DFT results

TaIrPd2 (R-3m), (0001) surface; PET-MAD, on a structure that it relaxed and DFT didn't; adsorption energy of C by a learned potential, which relaxed the structure 3.12 eV; adsorption energy of O by a learned potential, which relaxed the structure -0.87 eV; adsorption energy of C less that of O by a learned potential, which relaxed the structure 3.99 eV
BiRhTe (P213), (100) surface; learned potential, on a structure that it relaxed and DFT didn't; adsorption energy of C by a learned potential, which relaxed the structure 4.39 eV; adsorption energy of CH3 by a learned potential, which relaxed the structure 0.89 eV; adsorption energy of C less that of CH3 by a learned potential, which relaxed the structure 3.50 eV
GdCo2Ge2 (I4/mmm), (001) surface; PET-MAD, on a structure that it relaxed and DFT didn't; adsorption energy of C by a learned potential, which relaxed the structure 3.01 eV; adsorption energy of CH3 by a learned potential, which relaxed the structure 0.26 eV; adsorption energy of C less that of CH3 by a learned potential, which relaxed the structure 2.75 eV
Ni2SbTe (P-6m2), (10-11) surface; learned potential, on a structure that it relaxed and DFT didn't; adsorption energy of C by a learned potential, which relaxed the structure 3.51 eV; adsorption energy of CH3 by a learned potential, which relaxed the structure 0.67 eV; adsorption energy of C less that of CH3 by a learned potential, which relaxed the structure 2.84 eV
CoP (Pnma), (011) surface; learned potential, on a structure that it relaxed and DFT didn't; adsorption energy of C by a learned potential, which relaxed the structure 3.26 eV; adsorption energy of CH3 by a learned potential, which relaxed the structure 0.04 eV; adsorption energy of C less that of CH3 by a learned potential, which relaxed the structure 3.22 eV
Pd6InPo (P4/mmm), (001) surface; PET-MAD, on a structure that it relaxed and DFT didn't; adsorption energy of C by a learned potential, which relaxed the structure 1.37 eV; adsorption energy of CO by a learned potential, which relaxed the structure -1.94 eV; adsorption energy of C less that of CO by a learned potential, which relaxed the structure 3.31 eV
TbCoC2 (Amm2), (100) surface; PET-MAD, on a structure that it relaxed and DFT didn't; adsorption energy of C by a learned potential, which relaxed the structure 2.05 eV; adsorption energy of CH3 by a learned potential, which relaxed the structure -0.67 eV; adsorption energy of C less that of CH3 by a learned potential, which relaxed the structure 2.72 eV
FeSi2 (Fm-3m), (111) surface; PET-MAD, on a structure that it relaxed and DFT didn't; adsorption energy of C by a learned potential, which relaxed the structure 3.41 eV; adsorption energy of O by a learned potential, which relaxed the structure -0.11 eV; adsorption energy of C less that of O by a learned potential, which relaxed the structure 3.51 eV